Simulation summary

[DFT-r2SCAN] amorphous indium zinc oxide with an atomic In:Zn ratio of 5:1, In atom (bonded to 6 O; 3.18 Å from the defect) at interstitial H (charge -1; as a hydroxyl; nearest metals Zn at 2.1 Å, In at 2.5 Å, In at 2.5 Å, In at 2.6 Å and In at 3.2 Å) (remark: such values missed their lab check, which had only other elements; a learned potential made the glass; it may ionize in a larger cell; metals trap two of the electrons, and in HSE06 such forms are almost never as stable as charge +1): ¹¹⁵In nuclear quadrupole coupling constant (C_Q) = -132 MHz, asymmetry parameter η of the electric field gradient tensor = 0.37
[PBE0-D3(BJ)/SMD//B3LYP-D4] aqueous-phase silicon–oxygen bond cleavage by HF2⁻ in hydrogen silsesquioxane modeled as the SiH2(OSiH3)–OSiH3 cluster, 3 further explicit waters, etchant at 1 mol/L, associative path (remark: this method missed its lab check): Gibbs free energy of the reactant complex relative to the separated reactants at 25 °C = 35.0 kJ mol⁻¹, free energy of the Si–F bond-forming transition state TS1 relative to the isolated reactants at 25 °C = 51.3 kJ mol⁻¹, ΔGIM relative to the sum of the isolated reactants (adduct intermediate, T = 25 °C) = 37.4 kJ mol⁻¹, Gibbs energy of the Si–O cleavage/H-transfer transition state TS2 at 25 °C relative to the reactants at infinite separation = 42.3 kJ mol⁻¹, free energy of the product complex with respect to the isolated reactants at 25 °C = 16.1 kJ mol⁻¹
[scalar-relativistic r2SCAN] isolated Al⁰–Pt⁰ atom pair, lowest electronic state found, spin-unrestricted: number of unpaired electrons (nα − nβ) at r = 1.2 Å = 1, number of unpaired electrons (nα − nβ) at r = 1.3 Å = 1, number of unpaired electrons (nα − nβ) at r = 1.4 Å = 1, number of unpaired electrons (nα − nβ) at r = 1.5 Å = 1, number of unpaired electrons (nα − nβ) at r = 1.6 Å = 1, number of unpaired electrons (nα − nβ) at r = 1.8 Å = 1
[r2SCAN with a full core hole] In2O3 with an amorphous structure, O atom (neighbours In at 2.06 Å (which has 6 O), In at 2.07 Å (5 O), In at 2.23 Å (6 O)), defect-free, quenched sample 4, 1 eV broadening, energy scale calibrated to ZnO's measured peak (remark: such values missed their lab check; a learned potential made the glass): leading-edge position of the O K-edge XAS at σ_abs = 0.25 Mb = 531.12 eV, spectral centroid Ec of the oxygen K-edge absorption in the range 528 to 548 eV = 538.13 eV, X-ray absorption peak energy Ep (O K edge, 1st of 2 peaks) = 533.5 eV, O K-edge absorption peak energy (2nd of 2 peaks) = 537.6 eV
[r2SCAN on r2SCAN+rVV10 geometries] 12-cation-layer α-Al2O3(10-10) slab (corundum, R-3c) in vacuum, indexed on a 4.8 × 4.8 × 13.0 Å cell, with 3 H2O taken up on each face per 62 Å² cell (remark: not checked against measurements; sensitive to the arrangement of H): magnitude of the vacuum-level offset between the two faces = 0.00 eV
[rev-vdW-DF2] cyclo[CH2CH2CH2CH2CH2CH2]* → cyclo[CH2CH2CH2CH2CH2CH]* + H* on Rh(111) (remark: not checked against measurements): reaction energy at infinite separation of the adsorbed species = 0.04 eV
[r2SCAN ΔSCF] amorphous InGaZnO_x (In/Ga/Zn molar ratio 10/1/1), O atom (of those within 4 Å) whose 1s level changes most at an O vacancy holding one H (charge +1) (remark: not checked against measurements; a learned potential made the glass): dispersion (1 s.d.) of oxygen 1s core-level shifts among 12 sites = 0.34 eV
[r2SCAN+rVV10] o-ZrO2 (Pca2₁, polar), (101) film at +3% biaxial strain: theoretical density = 5.832 g/cc, effective phonon frequency of the polar modes = 265 cm⁻¹
[HSE06 on r2SCAN+rVV10 geometries] a stack of WSe2, MoSe2 and WSe2 (bottom to top) in AbA BcB CbC stacking, sites lettered from the bottom, anions in capitals, strained to a common lattice (remark: not checked against measurements): valence-band maximum (VBM) at Γ vs. vacuum above the slab = -5.404 eV, layer-resolved VBM weight (layer 1, numbered bottom to top) = 21 %, layer-resolved VBM weight (layer 2, numbered bottom to top) = 51 %, layer-resolved VBM weight (layer 3, numbered bottom to top) = 28 %, E_CBM at K w.r.t. the vacuum above the top surface = -3.793 eV, CBM weight on layer 1 from the bottom = 0.00 %
[rev-vdW-DF2 on r2SCAN+rVV10 geometries] Ti adatom on free-standing 1H-WS2 monolayer with a WS_3 vacancy cut from the upper face, one W removed with three of its S neighbours (remark: not checked against measurements; leaving the opening costs more): through-layer migration barrier for an atom landing on the upper face, relative to its landing site = 0.00 eV, Ea for penetration of the sheet from below, from the landing site = 0.00 eV, permeation barrier across the sheet, referenced to the lowest-energy site = 0.01 eV
[DFT-r2SCAN] charge-compensated Ba-doped tetragonal Hf0.5Zr0.5O2 (P42/nmc) with Ba on 6.25% of cation sites and vacancies on 3.12% of O sites, clamped to the polar phase's (001) plane at -2% biaxial strain, in its own lowest orientation, one quasi-random Hf15Zr15Ba2O62 cell (remark: not checked against measurements; the tetragonal cell is distorted, and is tetragonal only on average): minimum pseudocubic lattice parameter = 4.950 angstrom, median of the three pseudocubic lattice parameters = 5.206 angstrom, largest of the three pseudocubic cell lengths = 5.267 angstrom
[DFT-r2SCAN] monoclinic HfO2 (P21/c), N on O's site next to Ti on Hf's site, in its lowest form at each charge (remark: its two charges lie on unlike sites or axes; not checked against measurements): (2+/-) defect level above the top of the valence band = 1.11 eV, pressure derivative of the (+2/-1) level position above the valence-band maximum = 1 meV/GPa, pressure coefficient of the depth of the (+2/-1) charge transition level below the conduction band edge = 4 meV/GPa
[binary-encounter-Bethe (BEB) theory on Hartree-Fock orbitals with an ωB97M-V threshold] gaseous GaMeEt, name: ethyl(methyl)gallium (remark: not checked against measurements): total ionization cross section at an incident electron energy of 50 eV = 11.6 Å², total ionization cross section at an incident electron energy of 70 eV = 12.1 Å², total ionization cross section at an incident electron energy of 100 eV = 11.7 Å², total ionization cross section at an incident electron energy of 200 eV = 9.25 Å², total ionization cross section at an incident electron energy of 500 eV = 5.54 Å², total ionization cross section at an incident electron energy of 1000 eV = 3.43 Å²
[DFT-r2SCAN] reduced-density amorphous InGaZnO4 (ρ = 5.53 g cm⁻³), Ga atom (with a share of the trapped electrons; neighbours O at 1.84, 1.92 and 1.92 Å; nearest metal Zn at 2.51 Å; 1.67 Å from the defect) at an O vacancy (charge 0; the missing O was bonded to 1 In, 2 Ga and 1 Zn; nearest metals Ga at 1.7 Å, Zn at 1.8 Å, In at 2.4 Å, Ga at 2.5 Å and Ga at 3.4 Å) (remark: such values missed their lab check; a learned potential made the glass): ⁷¹Ga quadrupole coupling constant (C_Q) = 25.6 MHz, asymmetry parameter η of the electric field gradient tensor = 0.53
[B3LYP-D4/C-PCM] first intermediate in the aqueous cleavage of the Si-N bond of SiF3-N(SiH3)2 (a cluster model of silicon nitride) by water, 3 further explicit waters, in pure water, associative path; at this point: adduct: silicon–nitrogen separation along the bond to the leaving group = 1.740 angstrom, silicon–oxygen distance in the new bond = 1.692 angstrom, new bond–leaving group bond angle = 122 degrees
[r2SCAN+rVV10] freestanding Hf0.5Zr0.5O2 membrane with (100) faces and 10 cation layers, derived from the tetragonal P42/nmc polymorph, indexed on a 3.6 × 3.6 × 5.2 Å cell, Hf and Zr in alternate planes, bare (remark: this method missed its lab check; it may have no barrier to the lower form; only metastable): bulk-referenced out-of-plane strain between cation planes 1 and 2 (labeled from the surface, two-face average) = -16.3 %, bulk-referenced out-of-plane strain between cation planes 2 and 3 (labeled from the surface, two-face average) = 9.7 %, bulk-referenced out-of-plane strain between cation planes 3 and 4 (labeled from the surface, two-face average) = -2.2 %, bulk-referenced out-of-plane strain between cation planes 4 and 5 (labeled from the surface, two-face average) = 1.1 %, bulk-referenced out-of-plane strain between cation planes 5 and 6 (labeled from the surface, two-face average) = 0.0 %
[transition-state theory on r2SCAN+rVV10] Cu(100) with a single Cu adatom (remark: this method missed its lab check on barriers): jump rate per path along the easiest diffusion direction at 25 °C = 110 s⁻¹, jump rate per path along the easiest diffusion direction at 100 °C = 14000 s⁻¹, jump rate per path along the easiest diffusion direction at 250 °C = 3.6e+06 s⁻¹, jump rate per path along the easiest diffusion direction at 400 °C = 7.9e+07 s⁻¹
[PBEsol + transition-state theory with r2SCAN vibrations] ZrAl (Cmcm), 0.2 at.% excess Zr (remark: the same calculation in r2SCAN missed its lab check on diffusion in compounds; a lower path may exist): local Arrhenius slope at 300 °C, as an activation energy, of the net-transport (not tracer) diffusivity of Zr in the b direction = 3.27 eV, log10 D_Zr (cm²/s) at 100 °C, ∥ b, net transport, not tracer = -48.3, log10 D_Zr (cm²/s) at 300 °C, ∥ b, net transport, not tracer = -32.9, log10 D_Zr (cm²/s) at 400 °C, ∥ b, net transport, not tracer = -28.6
[DFT-PBEsol] Σ15 (5-12)[11-2] symmetric tilt grain boundary in diamond-cubic Ge (remark: not checked against measurements; may depend on the cell's size): W_sep (work of separation) = 1.49 J m⁻²
[DFT-r2SCAN] alpha-quartz SiO2, Si-site Zn, in its lowest form at each charge (remark: not checked against measurements): relaxation volume (charge state -1, electron reservoir at the VBM) = 11.7 Å3, relaxation volume (charge state -1, electron reservoir at the CBM) = -3.2 Å3
[rev-vdW-DF2] AlF* + * → Al* + F* on W(110), with * a surface site (remark: this method missed its lab check): reaction barrier measured from the adsorbed reactant = 1.11 eV, transition-state level on the energy profile, with the gas-phase reactant as zero = -1.54 eV
[DFT-r2SCAN] β-Si3N4, O–vacancy complex (O_N–V_Si), charge -3, on the N site with 3 Si at 1.73 Å (remark: such values missed their lab check): N 1s initial-state CLS (binding-energy scale, perfect-crystal reference) of one atom at a distance of 3.5 Å from the defect centre = -1.20 eV
[harmonic transition-state theory on r2SCAN+rVV10//rev-vdW-DF2] Al(CH3CH(CH3)O)Cl* → Al(CH3CH(CH3)O)* + Cl* on Al-terminated Al3Ti(110) (remark: the same calculation in rev-vdW-DF2 missed its lab check on barriers): log10 of the forward rate constant in s⁻¹ at 200 °C = 2.1, log10 of the forward rate constant in s⁻¹ at 300 °C = 3.9, log10 of the forward rate constant in s⁻¹ at 400 °C = 5.2, log10 of the reverse reaction rate per site in s⁻¹ at unit coverages and 300 °C = 11.3
[CCSD(T)//ωB97X-D3(BJ)] the gas-phase dissociative ionization e⁻ + AlMe2(SiMe3) → AlMe2⁺ + SiMe3 + 2 e⁻ (remark: not checked against measurements): thermochemical threshold at 0 K = 9.16 eV